Simulation summary

| Compound | System | Theory | Remark | Result |
|---|---|---|---|---|
| amorphous SiO2 with 4.1 OH per nm² | O atom (in a molecule with no bond to the surface; bonded to C; accepting 2 H bonds from O) of intact adsorbed acetylacetone (enol), coverage 0.69 per nm² | HSE06 ΔSCF on r²SCAN+rVV10 geometries | its lab check passed, but had no case like this; one small patch, and a learned potential made the glass; the surface is metastable, as it has a lower form | E_B(O 1s) (adsorbate-free surface E_vac = 0, calibrated to one experimental line) 537.58 eV; O 1s binding energy shift relative to the substrate peak -0.59 eV |
| a-HfO₂ functionalized with OH at 6.7 groups/nm² | surface O atom (bonded to H and 3 Hf; 3.2 Å below the adsorbate-free surface's top heavy atom) beside reacted HI (split into I (on Hf) and H (on O)), θ = 0.84 nm⁻² | HSE06 ΔSCF on r²SCAN+rVV10 geometries | its lab check passed, but had no case like this; one small patch, and a learned potential made the glass; other products may be lower | E_B(O 1s) (adsorbate-free surface E_vac = 0, calibrated to one experimental line) 536.70 eV; O 1s binding energy shift relative to the substrate peak 2.35 eV |
| (0001)-oriented α-Al₂O₃ with its surface hydroxylated to 15.3 bridging OH per nm² | O atom (in a molecule with no bond to the surface; bonded to H and C; donating an H bond to O) of intact adsorbed acetic acid, θ = 0.73 nm⁻² | r²SCAN ΔSCF on r²SCAN+rVV10 geometries | - | E_B(O 1s) (adsorbate-free surface E_vac = 0, calibrated to one experimental line) 537.58 eV; O 1s binding energy shift relative to the substrate peak 3.34 eV; initial-state contribution to the O 1s core-level shift relative to the substrate peak 2.52 eV; final-state contribution to the O 1s core-level shift relative to the substrate peak 0.82 eV |